Formula; Space group; Case; Functional; E_form [eV]
AlNb₄C₂P; P6̄m2, No. 187; neutral carbon antisite on the phosphorus site, pure-element reservoirs, 32-atom supercell; r²SCAN+SOC; 1.98